According to r²SCAN, a freestanding 0.74-nm-thick (111)-oriented thin film of NiAl (Pm3̄m) (9 atomic layers, both faces Al-terminated, with 7.1 N atoms/nm² adsorbed in an ordered layer on the top face, 300 K, current along [1-21]) (remark: not checked against measurements) has a Sharvin conductance per width G_Sh/W at a Fermi-level offset of -0.2 eV of 4.79 G₀/nm, a Sharvin conductance per width G_Sh/W at a Fermi-level offset of -0.1 eV of 5.55 G₀/nm, a Sharvin conductance per width G_Sh/W at a Fermi-level offset of +0.1 eV of 5.02 G₀/nm and a Sharvin conductance per width G_Sh/W at a Fermi-level offset of +0.2 eV of 4.40 G₀/nm.

At the PBEsol on rescaled r2SCAN geometries level, a freestanding 2.45-nm-thick (111)-oriented thin film of CoSi₂ (Fm3̄m) (24 atomic layers, both faces Si-terminated and cut 0.77 Å above the next Co layer, 300 K, current along [1-21]) (remark: not checked against measurements) shows a Sharvin conductance per width G_Sh/W at a Fermi-level offset of -0.2 eV of 26.0 G₀/nm, a Sharvin conductance per width G_Sh/W at a Fermi-level offset of -0.1 eV of 24.0 G₀/nm, a Sharvin conductance per width G_Sh/W at a Fermi-level offset of +0.1 eV of 23.2 G₀/nm and a Sharvin conductance per width G_Sh/W at a Fermi-level offset of +0.2 eV of 20.7 G₀/nm.

According to PBEsol on rescaled r2SCAN geometries, a freestanding 1.02-nm-thick (001)-oriented thin film of TiAl (P4/mmm) (indices of the four-atom cell, 5 atomic layers, both faces Al-terminated, 300 K, current along [1-10]) (remark: not checked against measurements) has a Sharvin conductance per width G_Sh/W at a Fermi-level offset of -0.2 eV of 11.2 G₀/nm, a Sharvin conductance per width G_Sh/W at a Fermi-level offset of -0.1 eV of 11.9 G₀/nm, a Sharvin conductance per width G_Sh/W at a Fermi-level offset of +0.1 eV of 6.38 G₀/nm and a Sharvin conductance per width G_Sh/W at a Fermi-level offset of +0.2 eV of 4.40 G₀/nm.

At the RPBE on rescaled r2SCAN geometries level, a free-standing 1.12 nm thick (101) film of CuAl2 (I4/mcm) (18 atomic layers, both faces Al-terminated and cut 0.34 Å above the next Cu layer, 300 K, current along [1-1-1]) (remark: not checked against measurements; partly reconstructed from the ideal cut) shows a ballistic conductance per unit width of 7.90 G₀/nm, a specific ballistic conductance G_b/A of 0.534 ×10¹⁵ S/m², a ballistic conductance per unit area normalised by its bulk value of 0.550 and a fraction of bulk conductivity at the same constant scattering time of 0.366.

At the r²SCAN level, a freestanding 0.22-nm-thick (111)-oriented thin film of Ir (Fm3̄m) (1 atomic layer, 300 K, current along [1-21]) (remark: not checked against measurements; the relaxation wasn't fully converged; magnetic here, unlike the bulk, perhaps spuriously) shows a ballistic conductance per unit width of 8.64 G₀/nm, a specific ballistic conductance G_b/A of 3.01 ×10¹⁵ S/m², a ballistic conductance per unit area normalised by its bulk value of 1.51, a fraction of bulk conductivity at the same constant scattering time of 1.62 and a G↑/(G↑ + G↓) in the ballistic limit (↑ = majority spin) of 29 %.

According to RPBE on rescaled PBEsol geometries, a freestanding 1.13-nm-thick (111)-oriented thin film of Pt (Fm3̄m) (5 atomic layers, 300 K, current along [1-21]) (remark: not checked against measurements) has a Sharvin conductance per width G_Sh/W at a Fermi-level offset of -0.2 eV of 25.1 G₀/nm, a Sharvin conductance per width G_Sh/W at a Fermi-level offset of -0.1 eV of 27.4 G₀/nm, a Sharvin conductance per width G_Sh/W at a Fermi-level offset of +0.1 eV of 20.8 G₀/nm and a Sharvin conductance per width G_Sh/W at a Fermi-level offset of +0.2 eV of 18.3 G₀/nm.

At the RPBE on rescaled r2SCAN geometries level, a freestanding 0.77-nm-thick (100)-oriented thin film of NiSi (Pnma) (12 atomic layers, both faces Si-terminated and cut 0.87 Å above the next Ni layer, with 5.4 O atoms/nm² adsorbed in an ordered layer on the top face, 300 K, current along [001]) (remark: not checked against measurements) shows a ballistic conductance per unit width of 3.26 G₀/nm, a specific ballistic conductance G_b/A of 0.324 ×10¹⁵ S/m², a ballistic conductance per unit area normalised by its bulk value of 0.661, a fraction of bulk conductivity at the same constant scattering time of 0.312 and a ballistic conductance relative to the clean film along the same crystal direction of 0.843.

At the PBEsol on rescaled r2SCAN geometries level, a free-standing 1.19 nm thick (111) film of ZrN (Fm-3m) (9 atomic layers, both faces Zr-terminated, 300 K, current along [1-21]) (remark: not checked against measurements) shows a ballistic conductance per unit width of 9.80 G₀/nm, a specific ballistic conductance G_b/A of 0.642 ×10¹⁵ S/m², a ballistic conductance per unit area normalised by its bulk value of 0.558, a fraction of bulk conductivity at the same constant scattering time of 0.207 and a G↑/(G↑ + G↓) in the ballistic limit (↑ = majority spin) of 46 %.

At the RPBE on rescaled r2SCAN geometries level, a freestanding 0.41-nm-thick (100)-oriented thin film of Au (Fm3̄m) (2 atomic layers, 300 K, current along [011]) (remark: not checked against measurements) shows a Sharvin conductance per width G_Sh/W at a Fermi-level offset of -0.2 eV of 4.96 G₀/nm, a Sharvin conductance per width G_Sh/W at a Fermi-level offset of -0.1 eV of 5.07 G₀/nm, a Sharvin conductance per width G_Sh/W at a Fermi-level offset of +0.1 eV of 5.28 G₀/nm and a Sharvin conductance per width G_Sh/W at a Fermi-level offset of +0.2 eV of 5.39 G₀/nm.

According to PBEsol + non-self-consistent spin-orbit coupling on rescaled r2SCAN geometries, a freestanding 1.75-nm-thick (0001)-oriented thin film of MoP (P6̄m2) (11 atomic layers, both faces Mo-terminated, with 5.5 F atoms/nm² adsorbed in an ordered layer on the top face, 300 K, current along [1-100]) (remark: not checked against measurements) has a ballistic conductance per unit width of 13.8 G₀/nm, a specific ballistic conductance G_b/A of 0.614 ×10¹⁵ S/m², a ballistic conductance per unit area normalised by its bulk value of 0.991, a fraction of bulk conductivity at the same constant scattering time of 0.587 and a ballistic conductance relative to the clean film along the same crystal direction of 0.989.

At the RPBE on rescaled r2SCAN geometries level, a freestanding 2.28-nm-thick (001)-oriented thin film of TaP (I4₁md) (16 atomic layers, unlike faces with the top one Ta-terminated, 300 K, current along the more conductive in-plane <100> axis) (remark: not checked against measurements; functionals differ widely on its moments) shows a ballistic conductance per unit width of 8.68 G₀/nm, a specific ballistic conductance G_b/A of 0.293 ×10¹⁵ S/m², a ballistic conductance per unit area normalised by its bulk value of 5.81, a fraction of bulk conductivity at the same constant scattering time of 4.54 and a G↑/(G↑ + G↓) in the ballistic limit (↑ = majority spin) of 53 %.

At the r²SCAN level, a freestanding 0.21-nm-thick (0001)-oriented thin film of Ru (P6₃/mmc) (1 atomic layer, 300 K, current along [1-100]) (remark: not checked against measurements; magnetic here, unlike the bulk, perhaps spuriously) shows a ballistic conductance per unit width of 8.05 G₀/nm, a specific ballistic conductance G_b/A of 2.93 ×10¹⁵ S/m², a ballistic conductance per unit area normalised by its bulk value of 2.08, a fraction of bulk conductivity at the same constant scattering time of 2.66 and a G↑/(G↑ + G↓) in the ballistic limit (↑ = majority spin) of 36 %.